Computed values

gaseous Mo(allyl)(CO)2, name: (allyl)dicarbonylmolybdenum; ωB97X-D3(BJ) (remark: a ground state's spin is unsure); minimum Mo–C distance between central atom and ligand 1.895 Å; maximum centre-to-ligand Mo–C distance 2.255 Å; θ(C–Mo–C) 90 deg; smallest C-Mo-allyl angle 97 degrees; largest C-Mo-allyl angle 116 degrees
GaAs, substitutional Fe on the Ga site; HSE06 hybrid DFT (remark: this method missed its lab check); highest stable charge state 0.00 e; minimum stable charge state -1 e